Computed values

[HSE06] 3C-silicon carbide [F-43m], Si-site Au (Au(Si)), μ_tot(q = +2) = 1 μB, μ_tot(q = +1) = 2 μB (remark: such values missed their lab check): E_rel (q = +2, from the q = +1 geometry) = 0.20 eV, mean number of phonons emitted (Huang–Rhys factor) on relaxing in charge state +2 from the charge +1 geometry = 3.4, effective phonon energy ħΩ in charge state +2, along the +2/+1 configuration coordinate = 45 meV, E_rel (q = +1, from the q = +2 geometry) = 0.21 eV, mean number of phonons emitted (Huang–Rhys factor) on relaxing in charge state +1 from the charge +2 geometry = 3.4, effective phonon energy ħΩ in charge state +1, along the +2/+1 configuration coordinate = 48 meV
[r²SCAN] alpha-quartz silicon dioxide, Ge–vacancy complex (Ge(Si)–V(O)), μ_tot(q = 0) = 0 μB, μ_tot(q = -1) = 1 μB (remark: the same atoms are lower as another defect; such values missed their lab check): E_rel (q = 0, from the q = -1 geometry) = 1.91 eV, mean number of phonons emitted (Huang–Rhys factor) on relaxing in charge state 0 from the charge -1 geometry = 80, effective phonon energy ħΩ in charge state 0, along the 0/-1 configuration coordinate = 20 meV, effective phonon energy ħΩ in charge state -1, along the 0/-1 configuration coordinate = 22 meV, photoluminescence linewidth at 0 K for recombination of a valence-band hole with the defect in charge state -1 = 0.61 eV
[r²SCAN] cubic Y2O3 [Ia-3], N on O's site, net spin 1 μB at charge +2 and 0 μB at charge +1 (remark: one charge is never the lowest (negative U); the spin is unsure; such values missed their lab check): E_rel (q = +2, from the q = +1 geometry) = 1.21 eV, mean number of phonons emitted (Huang–Rhys factor) on relaxing in charge state +2 from the charge +1 geometry = 24, effective phonon energy ħΩ in charge state +2, along the +2/+1 configuration coordinate = 46 meV, E_rel (q = +1, from the q = +2 geometry) = 1.21 eV, mean number of phonons emitted (Huang–Rhys factor) on relaxing in charge state +1 from the charge +2 geometry = 27, effective phonon energy ħΩ in charge state +1, along the +2/+1 configuration coordinate = 40 meV
[DD-r2SCAN] alpha-aluminum oxide [R-3c], Al-site Cu (Cu(Al)), μ_tot(q = +1) = 1 μB, μ_tot(q = 0) = 2 μB (remark: such values missed their lab check): E_rel (q = +1, from the q = 0 geometry) = 1.16 eV, mean number of phonons emitted (Huang–Rhys factor) on relaxing in charge state +1 from the charge 0 geometry = 19, effective phonon energy ħΩ in charge state +1, along the +1/0 configuration coordinate = 50 meV, E_rel (q = 0, from the q = +1 geometry) = 1.56 eV, mean number of phonons emitted (Huang–Rhys factor) on relaxing in charge state 0 from the charge +1 geometry = 24, effective phonon energy ħΩ in charge state 0, along the +1/0 configuration coordinate = 57 meV
[DD-r2SCAN] β-silicon nitride, vacancy–H complex (V(N)–H(i)), nitrogen site having 3 silicon neighbours, mean distance 1.74 Å, excess of spin-up over spin-down worth 1 μB at charge -1 and 0 μB at charge -2, charge -2 relaxed to a metastable form (remark: one charge is never the lowest (negative U); such values missed their lab check): E_rel (q = -1, from the q = -2 geometry) = 1.12 eV, mean number of phonons emitted (Huang–Rhys factor) on relaxing in charge state -1 from the charge -2 geometry = 19, effective phonon energy ħΩ in charge state -1, along the -1/-2 configuration coordinate = 52 meV, E_rel (q = -2, from the q = -1 geometry) = 1.17 eV, mean number of phonons emitted (Huang–Rhys factor) on relaxing in charge state -2 from the charge -1 geometry = 19, effective phonon energy ħΩ in charge state -2, along the -1/-2 configuration coordinate = 56 meV
[r²SCAN] polar orthorhombic hafnia [Pca21], Hf-site Zr (Zr(Hf)), μ_tot(q = 0) = 0 μB, μ_tot(q = -1) = 1 μB (remark: from an extrapolated curve; such values missed their lab check): E_rel (q = -1, from the q = 0 geometry) = 0.64 eV, mean number of phonons emitted (Huang–Rhys factor) on relaxing in charge state -1 from the charge 0 geometry = 16
[r²SCAN] sinoite (disilicon dinitride oxide), O-on-N antisite (O(N)), μ_tot(q = -2) = 1 μB, μ_tot(q = -3) = 0 μB (remark: one charge is never the lowest (negative U); such values missed their lab check): E_rel (q = -2, from the q = -3 geometry) = 1.70 eV, E_rel (q = -3, from the q = -2 geometry) = 1.31 eV
[DD-r2SCAN] HZO (HfZrO4) [Pc], Al–H complex (Al(Zr)–H(i)), μ_tot(q = 0) = 0 μB, μ_tot(q = -1) = 1 μB (remark: one charge is never the lowest (negative U); from an extrapolated curve; such values missed their lab check): E_rel (q = -1, from the q = 0 geometry) = 1.00 eV, mean number of phonons emitted (Huang–Rhys factor) on relaxing in charge state -1 from the charge 0 geometry = 24
[r²SCAN] 2H-aluminum nitride, Al self-interstitial (Al(i)), μ_tot(q = +3) = 0 μB, μ_tot(q = +2) = 1 μB, q = +2 in a metastable atomic configuration (remark: one charge is never the lowest (negative U); such values missed their lab check): E_rel (q = +3, from the q = +2 geometry) = 1.66 eV
[HSE06] wurtzite GaN [P63mc], O on N's site next to a vacancy of N, net spin 1 μB at charge +1 and 0 μB at charge 0 (remark: such values missed their lab check): E_rel (q = +1, from the q = 0 geometry) = 0.77 eV, mean number of phonons emitted (Huang–Rhys factor) on relaxing in charge state +1 from the charge 0 geometry = 27, effective phonon energy ħΩ in charge state +1, along the +1/0 configuration coordinate = 25 meV, E_rel (q = 0, from the q = +1 geometry) = 0.72 eV, mean number of phonons emitted (Huang–Rhys factor) on relaxing in charge state 0 from the charge +1 geometry = 23, effective phonon energy ħΩ in charge state 0, along the +1/0 configuration coordinate = 27 meV
[HSE06] MgO [Fm-3m], Zn on Mg's site, net spin 1 μB at charge +1 and 0 μB at charge 0 (remark: from an extrapolated curve; such values missed their lab check): E_rel (q = +1, from the q = 0 geometry) = 0.77 eV, mean number of phonons emitted (Huang–Rhys factor) on relaxing in charge state +1 from the charge 0 geometry = 11
[r²SCAN] diamond cubic Si [Fd-3m], C on Si's site next to interstitial Na, net spin 0 μB at charge +1 and 1 μB at charge 0 (remark: a lower electronic state was found; one charge is never the lowest (negative U); the pair isn't bound at some charges; such values missed their lab check): E_rel (q = +1, from the q = 0 geometry) = 0.90 eV
[DD-r2SCAN] C [Fd-3m], Pt on C's site, net spin 3 μB at charge -1 and 2 μB at charge -2 (remark: such values missed their lab check): E_rel (q = -1, from the q = -2 geometry) = 0.20 eV, mean number of phonons emitted (Huang–Rhys factor) on relaxing in charge state -1 from the charge -2 geometry = 7.1, effective phonon energy ħΩ in charge state -1, along the -1/-2 configuration coordinate = 29 meV, E_rel (q = -2, from the q = -1 geometry) = 0.20 eV, mean number of phonons emitted (Huang–Rhys factor) on relaxing in charge state -2 from the charge -1 geometry = 6.9, effective phonon energy ħΩ in charge state -2, along the -1/-2 configuration coordinate = 29 meV
[HSE06] 2H-tungsten diselenide, Se-site Cl (Cl(Se)), μ_tot(q = +1) = 0 μB, μ_tot(q = 0) = 1 μB (remark: such values missed their lab check): E_rel (q = +1, from the q = 0 geometry) = 0.42 eV, mean number of phonons emitted (Huang–Rhys factor) on relaxing in charge state +1 from the charge 0 geometry = 16, effective phonon energy ħΩ in charge state +1, along the +1/0 configuration coordinate = 27 meV, effective phonon energy ħΩ in charge state 0, along the +1/0 configuration coordinate = 15 meV, photoluminescence linewidth at 0 K for recombination of a valence-band hole with the defect in charge state 0 = 0.22 eV
[DD-RSH-CAM] diamond-cubic germanium [Fd-3m], Rh at a substitutional site (Rh(Ge)) (remark: an unsure finite-size correction; unreliable, as a larger cell changes the relaxation energy greatly; this method missed its lab check on levels): Franck–Condon relaxation energy on electron trapping by the 0 charge state = 0.29 eV
[HISS] zircon-type hafnium orthosilicate, O-site N (N(O)), μ_tot(q = +4) = 1 μB, μ_tot(q = +3) = 2 μB (remark: it has rearranged away from the named sites; the same atoms are lower as another defect; one charge is never the lowest (negative U); the spin is unsure; from an extrapolated curve; such values missed their lab check): E_rel (q = +4, from the q = +3 geometry) = 4.59 eV
[r²SCAN] A-type lanthana, La-site C (C(La)), μ_tot(q = -2) = 1 μB, μ_tot(q = -3) = 2 μB, q = -3 in a metastable atomic configuration (remark: it has rearranged away from the named sites; one charge is never the lowest (negative U); the same atoms are lower as another defect; from an extrapolated curve; such values missed their lab check): E_rel (q = -3, from the q = -2 geometry) = 0.79 eV, mean number of phonons emitted (Huang–Rhys factor) on relaxing in charge state -3 from the charge -2 geometry = 26
[r²SCAN] InGaZnO4 [P2/m], Mg on Zn's site next to a vacancy of Zn, with its cations ordered, net spin 1 μB at charge -1 and 0 μB at charge -2 (remark: one charge is never the lowest (negative U); from an extrapolated curve; such values missed their lab check): E_rel (q = -1, from the q = -2 geometry) = 0.36 eV, mean number of phonons emitted (Huang–Rhys factor) on relaxing in charge state -1 from the charge -2 geometry = 7.6
[r2SCAN with HSE06 band edges] cubic Al8SbAs7 [F-43m], Si at an interstitial site (Si(i)), chemically ordered alloy (remark: a lower state may be missing; a charge may not be stable; unreliable, as a larger cell changes the relaxation energy greatly): relaxation energy E_rel (hole capture, initial charge +1) = 0.21 eV, mean phonon energy of the q → q + 1 hole-capture transition with q = +1 = 35 meV
[HSE06] wurtzite BeO [P63mc], F on O's site, net spin 0 μB at charge +1 and 1 μB at charge 0 (remark: one charge is never the lowest (negative U); such values missed their lab check): E_rel (q = +1, from the q = 0 geometry) = 2.66 eV, mean number of phonons emitted (Huang–Rhys factor) on relaxing in charge state +1 from the charge 0 geometry = 45, effective phonon energy ħΩ in charge state +1, along the +1/0 configuration coordinate = 54 meV, effective phonon energy ħΩ in charge state 0, along the +1/0 configuration coordinate = 53 meV, photoluminescence linewidth at 0 K for recombination of a valence-band hole with the defect in charge state 0 = 0.94 eV
[HISS] β-gallium(III) oxide, Ga-site Au (Au(Ga)), 6-fold O-coordinated Ga site, mean distance 2.00 Å, total magnetic moment 0 μB for q = 0 and 1 μB for q = -1 (remark: such values missed their lab check): E_rel (q = 0, from the q = -1 geometry) = 1.50 eV, mean number of phonons emitted (Huang–Rhys factor) on relaxing in charge state 0 from the charge -1 geometry = 31, effective phonon energy ħΩ in charge state 0, along the 0/-1 configuration coordinate = 43 meV, E_rel (q = -1, from the q = 0 geometry) = 1.56 eV, mean number of phonons emitted (Huang–Rhys factor) on relaxing in charge state -1 from the charge 0 geometry = 38, effective phonon energy ħΩ in charge state -1, along the 0/-1 configuration coordinate = 37 meV
[HISS] tetragonal SrTiO3 [I4/mcm], Mn on Ti's site, net spin 4 μB at charge -1 and 5 μB at charge -2 (remark: depends on the cell's size; may include a distortion of the host itself; such values missed their lab check): E_rel (q = -1, from the q = -2 geometry) = 1.46 eV, mean number of phonons emitted (Huang–Rhys factor) on relaxing in charge state -1 from the charge -2 geometry = 40, effective phonon energy ħΩ in charge state -1, along the -1/-2 configuration coordinate = 31 meV, E_rel (q = -2, from the q = -1 geometry) = 1.52 eV, mean number of phonons emitted (Huang–Rhys factor) on relaxing in charge state -2 from the charge -1 geometry = 42, effective phonon energy ħΩ in charge state -2, along the -1/-2 configuration coordinate = 31 meV